DFT results

With PBEsol, we obtain for the (001) face of galena (lead sulphide) (8.9 Å slab) a calculated lowest direct bandgap of 0.876 eV. When bulk PbS (rocksalt, Fm-3m) is measured, the smallest direct gap is 0.41 eV (300 K, direct).

Calculations on the (010) surface of AgGaSeTe (Cc) (4.3 Å film) with HSE06@PBE yield a calculated lowest direct bandgap of 2.945 eV.